Calculated properties

## a-InGaZnO4 (low density, 5.24 g/cc), Ga atom (bonded to 4 O; 3.65 Å from the defect) at an O vacancy holding two H (charge 0; as two H on metals; the missing O was bonded to 2 Ga and 1 Zn; nearest metals Ga at 1.7 Å, Ga at 1.9 Å, Zn at 3.4 Å, In at 3.9 Å and Ga at 4.1 Å)
HSE06 on r2SCAN geometries results
remark: such values missed their lab check; a learned potential made the glass
quadrupole coupling C_Q of ⁷¹Ga: -10.7 MHz

## amorphous In-Ga oxide (In:Ga = 1:5), Ga atom (neighbours O at 1.82, 1.90, 1.97 and 1.98 Å; H at 1.74 Å; nearest metal Ga at 2.79 Å; 1.74 Å from the defect) at interstitial H (charge -1; as H on metal; nearest metals Ga at 1.7 Å, In at 2.0 Å, Ga at 3.1 Å, Ga at 3.2 Å and Ga at 3.2 Å)
DFT-r2SCAN results
remark: such values missed their lab check; a learned potential made the glass; usually not the lowest form at this charge; includes a lasting rearrangement of the glass
quadrupole coupling C_Q of ⁷¹Ga: -6.3 MHz
field-gradient asymmetry η: 0.48

## amorphous Ga2O3, Ga atom (bonded to 6 O; to 5 O without the defect; 3.41 Å from the defect) at an O vacancy holding one H (charge +1; as H on metal; the missing O was bonded to 3 Ga; nearest metals Ga at 1.7 Å, Ga at 1.8 Å, Ga at 2.4 Å, Ga at 3.0 Å and Ga at 3.1 Å)
DFT-r2SCAN results
remark: such values missed their lab check; a learned potential made the glass; includes a lasting rearrangement of the glass
quadrupole coupling C_Q of ⁷¹Ga: 14.7 MHz
field-gradient asymmetry η: 0.62

## amorphous oxide with a metal composition of In:Ga:Zn = 1:1:4, Ga atom (bonded to 4 O; 3.34 Å from the defect) at interstitial H (charge -1; as H on metal; nearest metals Ga at 1.6 Å, Zn at 2.6 Å, Zn at 2.9 Å, Zn at 3.0 Å and Zn at 3.0 Å)
HSE06 on r2SCAN geometries results
remark: such values missed their lab check; a learned potential made the glass; usually not the lowest form at this charge
quadrupole coupling C_Q of ⁷¹Ga: -9.1 MHz

## amorphous In-Ga-Zn oxide (In:Ga:Zn = 3:1:2), Ga atom (bonded to 4 O; 3.08 Å from the defect) at interstitial H (charge +1; as a hydroxyl; nearest metals In at 2.6 Å, In at 2.7 Å, Ga at 2.9 Å, In at 3.0 Å and Ga at 3.1 Å)
HSE06 on r2SCAN geometries results
remark: such values missed their lab check; a learned potential made the glass
quadrupole coupling C_Q of ⁷¹Ga: -20.6 MHz

## amorphous oxide with a metal composition of In:Ga:Zn = 5:1:3, Ga atom (bonded to 4 O; 2.64 Å from the defect) at interstitial H (charge -1; as H on metal; nearest metals In at 1.8 Å, Ga at 2.0 Å, Ga at 2.6 Å, Zn at 2.8 Å and In at 3.4 Å)
LAK on r2SCAN geometries results
remark: such values missed their lab check; a learned potential made the glass; usually not the lowest form at this charge
quadrupole coupling C_Q of ⁷¹Ga: -11.1 MHz

## amorphous oxide with a metal composition of In:Ga:Zn = 1:4:1, Ga atom (bonded to 6 O; to 5 O without the defect; 3.87 Å from the defect) at an O vacancy holding one H (charge -1; as H on metal; the missing O was bonded to 1 In and 2 Ga; nearest metals Ga at 1.7 Å, In at 1.8 Å, Ga at 2.3 Å, Ga at 3.2 Å and Ga at 3.3 Å)
DFT-r2SCAN results
remark: such values missed their lab check; a learned potential made the glass; metals trap two of the electrons, and in HSE06 such forms are almost never as stable as charge +1; the sign means little, as η is near 1
quadrupole coupling C_Q of ⁷¹Ga: -12.9 MHz
field-gradient asymmetry η: 0.93

## amorphous oxide with a metal composition of In:Ga:Zn = 2:2:1, Ga atom (bonded to 5 O; 3.96 Å from the defect) at interstitial H (charge -1; as H on metal; nearest metals Ga at 1.8 Å, Zn at 1.9 Å, In at 2.0 Å, Ga at 3.3 Å and Zn at 3.7 Å)
LAK on r2SCAN geometries results
remark: such values missed their lab check; a learned potential made the glass; usually not the lowest form at this charge
quadrupole coupling C_Q of ⁷¹Ga: 15.7 MHz

## a-In-Ga-O (cation ratio In:Ga = 1:1), Ga atom (bonded to 5 O; 2.57 Å from the defect) at an O vacancy (charge +2; the missing O was bonded to 1 In and 2 Ga; nearest metals Ga at 2.3 Å, Ga at 2.3 Å, Ga at 2.6 Å, Ga at 2.8 Å and In at 3.1 Å)
HSE06 on r2SCAN geometries results
remark: such values missed their lab check; a learned potential made the glass
quadrupole coupling C_Q of ⁷¹Ga: -24.2 MHz

## amorphous oxide with a metal composition of In:Ga:Zn = 2:1:3, Ga atom (bonded to 4 O; 3.20 Å from the defect) at an O vacancy holding one H (charge -1; as H on metal; the missing O was bonded to 2 In, 1 Ga and 1 Zn; nearest metals In at 2.1 Å, Zn at 2.1 Å, Ga at 2.1 Å, In at 2.2 Å and Zn at 3.3 Å)
HSE06 on r2SCAN geometries results
remark: such values missed their lab check; a learned potential made the glass; metals trap two of the electrons, and in HSE06 such forms are almost never as stable as charge +1; includes a lasting rearrangement of the glass; the sign means little, as η is near 1
quadrupole coupling C_Q of ⁷¹Ga: -9.4 MHz